Simulation summary

1. non-crystalline In–Ga–Zn oxide with [In]:[Ga]:[Zn] = 1:1:4, O atom (bonded to 1 Ga and 2 Zn; 3.99 Å from the defect) at an O vacancy (charge 0; the missing O was bonded to 1 In and 3 Zn; nearest metals Zn at 1.5 Å, Zn at 1.7 Å, In at 1.9 Å, Zn at 2.5 Å and Zn at 3.6 Å): HSE06 on r²SCAN geometries (remark: such values missed their lab check; a learned potential made the glass) ¹⁷O NMR quadrupolar coupling parameter C_Q 5.53 MHz
2. HfSi (Pnma), Si on Hf's site paired with one Hf vacancy: RPBE (remark: not checked against measurements) pair binding energy (Hf vacancy and Si on Hf's site, positive = bound) 0.04 eV
3. cyclo[C(CHCH₂)CHCHCHCH]* → cyclo[C(CCH₂)CHCHCHCH]* + H* on δ-Ni₂Si(100) with Ni termination, lattice axes ordered b < a < c: harmonic transition-state theory on rev-vdW-DF2 (remark: this method missed its lab check on barriers) log₁₀ of the forward rate constant k_f (s⁻¹) at 200 °C 2.6, log₁₀ of the forward rate constant k_f (s⁻¹) at 300 °C 4.4, log₁₀ of the forward rate constant k_f (s⁻¹) at 400 °C 5.7, log10 of the site-normalized backward rate constant in s⁻¹ at unit coverages, 300 °C 11.1
4. Ta(HCl)(NH₂)Cl₂ adsorbate on an ε-TaN(101̄1) slab with N termination: rev-vdW-DF2 (remark: some starts fell apart, so it may be short-lived) tantalum–nitrogen bond length in the adsorbate 2.11 Å, longest nitrogen-hydrogen bond length in the adsorbate 1.03 Å
5. SiClN(CH₃)₂* → SiN(CH₃)₂* + Cl* on the Si-terminated Mo₅Si₃(110) surface: rev-vdW-DF2 (remark: not checked against measurements) energy of reaction with all species adsorbed separately -0.53 eV
6. Si₀.₅Ge₀.₅(100) (2×1) reconstruction with one H on each atom of the dimers, etch step (*Ge)2(*SiH)Ge(OH) + H2O(g) + H2O(g) → (*Ge)2Ge(OH)2 + *SiH2 + H2O(g) (H2O breaking the Ge-Si dimer bond, with a second H2O as the proton's relay), 1.22 nm² cell: r²SCAN+rVV10 (remark: one random arrangement of the alloy) bond distance of the new Ge–O bond in the final state 1.79 Å, bond distance of the new Si–H bond in the final state 1.48 Å
7. the reaction AlH2* + CuI* → AlH2I* + Cu* on Cu(111): harmonic transition-state theory on r²SCAN+rVV10//rev-vdW-DF2 (remark: the same calculation in rev-vdW-DF2 missed its lab check on barriers; close to its periodic image, so may depend on the cell's size; a lower minimum than the products' lies just after the saddle) log10 of the site-normalized backward rate constant in s⁻¹ at unit coverages, 300 °C 13.1
8. S vacancy in free-standing monolayer 2H-WS₂ under 2% biaxial tensile strain: HSE06 stable charge state at midgap Fermi level 0.00 e, largest stable q (signed) 0.00 e, lower end of the range of stable charges -1 e
9. V_O with 2 added H near the a-Al₂O₃/a-InGaZnO₄ interface, 2.0 Å into the amorphous Al2O3 from interface 2: HSE06 (remark: one site in one model; shallow levels aren't counted; the passivant doesn't stay bonded at the defect; includes a wider rearrangement of the stack; its depth differs with its charge) thermodynamically stable charge state for all Fermi levels in the gap of amorphous InGaZnO₄ 4 e
10. interstitial O₂ molecule in amorphous In-Ga-Zn oxide (In:Ga:Zn = 2:1:2), Fermi level at the conduction band minimum, against O2 gas: r²SCAN (remark: a learned potential made the glass; not checked against measurements, and a related check on crystals missed; without dispersion) standard deviation of the formation energy across sites adjacent to voids in charge state 0 0.38 eV, standard deviation of the formation energy across sites adjacent to voids in charge state -1 0.36 eV, standard deviation of the formation energy across sites adjacent to voids in charge state -2 0.32 eV
11. product complex of the gas-phase ligand exchange ScCp3 + AlH3 → ScHCp2 + AlH2Cp, singlet: ωB97X-D3(BJ) relative entropy at 298 K and 1 bar (vs. separated reactants) -127.7 J/(mol K), length of the extra scandium-aluminum bond connecting the two reaction partners 2.84 Å, Mayer bond order (MBO) of the additional Sc–Al bond linking the reactants 0.35, length of the extra scandium-hydrogen bond connecting the two reaction partners 1.97 Å, Mayer bond order (MBO) of the additional Sc–H bond linking the reactants 0.40, Hirshfeld fragment charge (first reactant) 0.11 e
12. the gas-phase dissociative electron attachment e⁻ + AlCl2(NH2) → AlCl2 + NH2⁻: r²SCAN-D4//ωB97X-D3(BJ) (remark: not checked against measurements) thermochemical reaction threshold ΔE(0 K) 3.79 eV
13. OH-covered wurtzite CoO(0001) (5.7 bridging OH/nm²) as a model for the native oxide on Co, H2 adsorbed on a full inhibitor layer of acetic acid (bound by AcOH + OH* → C2H3O2* + H2O; 5.7 per nm²), 1.40 nm² cell: rev-vdW-DF2//r²SCAN+rVV10 (remark: r2SCAN+rVV10 missed its lab check on layers' densities and losses; this method nearly closes the oxide's gap) molecular adsorption energy (negative if bound) -0.08 eV
14. gas-phase reaction MoOF4 + Si(OSiH3)3 → MoOF3 + SiF(OSiH3)3, second reactant: a molecular model of an E′ centre, which is a threefold Si with an unpaired electron; surface modeled: silica: ωB97X-D3(BJ) Hirshfeld charge q(Mo) in the first product 1.05 e, Si–F internuclear separation for the new bond in the second-listed product 1.58 Å, Mayer's bond order for the new silicon-fluorine bond in the second-listed product 1.22, Hirshfeld charge q(Si) at the reaction site of product 2 0.63 e
15. HCl adsorbed on fluorinated monoclinic HfO2(-111), with 18.3 F per nm², coverage 0.76 per nm², intact: ωB97M-V//r²SCAN+rVV10 (remark: not checked against measurements; the surface is metastable, as it has a lower form; a bond of the surface opens) energy of adsorption, negative when adsorption is favorable -0.36 eV
16. gaseous AlF3(py)⁺, doublet, cation of: trifluoro(pyridine)aluminium: ωB97X-D3(BJ) zero point energy (ZPE) 2.642 eV
17. non-crystalline In–Ga–Zn oxide with [In]:[Ga]:[Zn] = 3:1:2, O atom (bonded to 1 In, 1 Ga and 1 Zn; 3.80 Å from the defect) at interstitial H (charge -1; as a hydroxyl; nearest metals In at 2.6 Å, In at 2.6 Å, Ga at 2.7 Å, Zn at 2.8 Å and In at 3.1 Å): r²SCAN (remark: not checked against measurements; a learned potential made the glass; it may ionize in a larger cell; metals trap two of the electrons, and in HSE06 such forms are almost never as stable as charge +1; without the cell's charged background, about 0.2 eV higher per unit of positive charge; with the core hole its sign may differ) initial-state contribution to the O 1s binding energy shift from the average over O atoms in the defect-free film -0.14 eV, initial-state O 1s core-level binding energy shift relative to the same atom in the defect-free structure -0.05 eV
18. clean Cu₂O(111), ordered monolayer of the carboxylic acid C12H22O2 (R-COOH → RCOO* + H*, R = undec-10-enyl, H* on a surface anion): optB88-vdW on rev-vdW-DF2 geometries (remark: this kind of calculation missed its lab check; a non-stoichiometric surface may be more stable; at one density or more, not every molecule is bonded to the surface; at one density or more, protons moved, so the layer isn't quite the equation's product; at one density or more, includes a rearrangement of the surface) packing density with the lower energy per molecule (3.23 vs. 4.84) 3.23 molecules/nm²
19. an O vacancy near the interface of Al2O3 on 4H-SiC(0001), 5.4 Å into the amorphous Al2O3 from interface 1, the Si face, (0001), of 4H-SiC against Al2O3, at a site bonded to 3 Al: HISS (remark: one site in one model; includes a wider rearrangement of the stack; a lower structure may be missing; the same calculation in HSE06 missed its lab check) U_eff = E(q+1) + E(q−1) − 2E(q) at q = +1 -1.07 eV
20. the reaction AlBr* + H* → Al* + HBr* on Mo(321): r²SCAN+rVV10//rev-vdW-DF2 (remark: this method puts whole depositions too far uphill) energy of reaction with all species adsorbed separately 2.54 eV
21. ZnMe2 adsorbed on Ru(0001), with a full layer of H in fcc hollows, coverage 0.99 per nm², intact: r²SCAN+rVV10 (remark: not checked against measurements) energy of adsorption, negative when adsorption is favorable -0.45 eV
22. amorphous Al2O3 with 7.2 OH per nm², reaction O-H* + Ru(C6H6)(chd) → O-Ru(chd)(C6H6·H)* (Ru(C6H6)(chd) = (benzene)(1,3-cyclohexadiene)ruthenium), 1.11 nm² cell: rev-vdW-DF2//r²SCAN+rVV10 (remark: not checked against measurements; one patch of a glass that a learned potential made; the slab has a lower form) E(adsorbed products) − E(separated reactants), with the surface annealed 0.04 eV
23. gaseous MoCl3, 10 Pa in 100 Pa of N2: unimolecular rate theory on ωB97M(2)//PBE0-D3(BJ) (remark: the same calculation in ωB97M-V missed its lab check on main-group rates) common logarithm of the upper bound to the total one-step unimolecular thermal decomposition rate in s⁻¹ at 100 °C -39.6, common logarithm of the upper bound to the total one-step unimolecular thermal decomposition rate in s⁻¹ at 200 °C -28.6, common logarithm of the upper bound to the total one-step unimolecular thermal decomposition rate in s⁻¹ at 300 °C -21.5, common logarithm of the upper bound to the total one-step unimolecular thermal decomposition rate in s⁻¹ at 400 °C -16.5
24. sinoite (disilicon dinitride oxide), substitutional Fe impurity at the Si site, charge +1, spin 3/2, about C1 symmetry, nucleus: Si with 1 O at 1.61 Å and 3 N at 1.71 to 1.76 Å, 3.14 Å from the atom with the most spin: DD-PBE0 on HSE06 geometries (remark: the ground state is unsure; the isotropic part lacks core polarization) ²⁹Si isotropic hyperfine coupling constant -11.9 MHz, axial component b of the ²⁹Si hyperfine tensor (A∥ = a + 2b) -0.83 MHz